Simulation summary

compound & space group & method & result \\
\hline
BaPaP2 & Fd-3m & r2SCAN & formation energy per atom -1.36 eV atom⁻¹ \\
La2O2Se & I4/mmm & DD-r2SCANH with spin-orbit coupling & offset of the lowest direct gap above the band gap computed with DD-r²SCANH 0.10 eV \\
N3 Na1 Ti2 & Cmcm & HSE06 & computed energy gap 0.82 eV \\
Ca1 Cu1 P1 & P63/mmc & r2SCAN+rVV10 & localized surface plasmon resonance quality factor −ε1/ε2 at 633 nm 0.00; R(633 nm) 48 % \\